First-principles data

Crystal, System, Functional, Remark, Result
Mo(110) (clean surface), "reaction EtOH → C2H5O* + H* (by C-H scission; EtOH = ethanol), 1.12 nm² cell", RPBE//r2SCAN+rVV10, not checked against measurements, energy change of reaction from isolated reactants to adsorbed products -0.38 eV
amorphous SiO2 with 4.1 OH/nm², "reaction [C4H9O3P]H* + MoOCl4 → [C4H9O3P]MoOCl3* + HCl at a full inhibitor layer of butylphosphonic acid (bound by BuPO3H2 + OH* → PC4H10O3* + H2O; 3.4 per nm²), less one molecule per cell,, 1.45 nm² cell", HSE06-D3(BJ)//r2SCAN+rVV10, not checked against measurements; a chelated product may be lower; one patch of a glass that a learned potential made; the slab has a lower form, reaction energy from the separated reactants to the separated products 0.72 eV
the reaction Ru(PhEt)* → Ru* + PhEt* on Ru(10-15), PhEt: ethylbenzene, rev-vdW-DF2, this method puts whole depositions too far uphill, ΔE of reaction with adsorbates at infinite separation 0.24 eV
bare Cu(111), "reaction [C6H5S]* + HfCl4 → Cl* + [C6H5S]HfCl3 at a full inhibitor layer of benzenethiol (bound by PhSH → C6H5S* + ½ H2; 5.4 per nm²), less one molecule per cell,, 1.48 nm² cell", r2SCAN+rVV10, not checked against measurements, reaction energy from the separated reactants to the separated products 0.93 eV
reaction cyclo[CH(Si)CHCHCHCH]* → (Cp)* + Si* on Si-terminated hexagonal MoSi2(10-11), -, rev-vdW-DF2, not checked against measurements, ΔE of reaction with adsorbates at infinite separation 0.65 eV
the reaction CH3NH* → CH2NH* + H* on Ir(111), -, RPBE//rev-vdW-DF2, not checked against measurements, ΔE of reaction with adsorbates at infinite separation -0.14 eV
the reaction RhCl(PF3)2* + B* → Rh(PF3)2* + BCl* on Rh(111), -, optB88-vdW//rev-vdW-DF2, this method puts whole depositions too far uphill, ΔE of reaction with adsorbates at infinite separation -0.35 eV
reaction Sc(acac)2* → Sc(acac)* + acac* on Al/Sc-terminated Al3Sc(111), acac: acetylacetonate, RPBE//rev-vdW-DF2, this method puts whole depositions too far uphill, ΔE of reaction with adsorbates at infinite separation -0.34 eV
Si(100)-(2×1) passivated with one H per dimer atom (two per dimer), "etch step F2(g) → F (on a further Si) + F (on its neighbour Si), with the surface's Si-Si parted (the first reaction of F2 near the Si-Si dimer bond of (*Si)2(*SiH)SiH; doped with As; As in place of a subsurface Si, two bonds from the site), 1.18 nm² cell", rev-vdW-DF2//r2SCAN+rVV10, not checked against measurements, energy of the product relative to the separated reactants -6.19 eV